{"compound": "wurtzite Al0.75Sc0.25N alloyed with Gd at 16.7% of the cation sites", "system": "zero stress, single Al28Sc12Gd8N48 SQS, monodomain state", "method": "r²SCAN", "remark": "not checked against measurements", "elastic modulus C11 [GPa]": 256, "elastic modulus C12 [GPa]": 136, "elastic modulus C13 [GPa]": 123, "elastic modulus C33 [GPa]": 204, "elastic modulus C44 [GPa]": 84}
{"compound": "Ge-substituted Pca2₁ ZrO2, 3.12% of cation sites", "system": "σ = 0, Zr31GeO64 SQS (one configuration), monodomain, direction 1 = longest axis, direction 3 = +P defined from the fluorite structure", "method": "LDA", "remark": "not checked against measurements", "elastic modulus C11 [GPa]": 379, "elastic modulus C22 [GPa]": 386, "elastic modulus C33 [GPa]": 377, "elastic modulus C23 [GPa]": 133, "elastic modulus C13 [GPa]": 123, "elastic modulus C12 [GPa]": 154}
{"compound": "Ti-substituted Pca2₁ ZrO2, 6.25% of cation sites", "system": "σ = 0, Zr30Ti2O64 SQS (one configuration), monodomain, direction 1 = longest axis, direction 3 = +P defined from the fluorite structure", "method": "r2SCAN+rVV10", "remark": "not checked against measurements", "elastic modulus C11 [GPa]": 318, "elastic modulus C22 [GPa]": 369, "elastic modulus C33 [GPa]": 362, "elastic modulus C23 [GPa]": 110, "elastic modulus C13 [GPa]": 79, "elastic modulus C12 [GPa]": 112}
{"compound": "HfO2 in space group Pca2₁ (No. 29)", "system": "(001)-oriented film, ε = -3% (biaxial), monodomain, x1 along the long cell axis, x3 along P referenced to fluorite", "method": "r²SCAN", "remark": "not checked against measurements", "elastic modulus C11 [GPa]": 504, "elastic modulus C22 [GPa]": 430, "elastic modulus C33 [GPa]": 458, "elastic modulus C23 [GPa]": 169, "elastic modulus C13 [GPa]": 155, "elastic modulus C12 [GPa]": 226}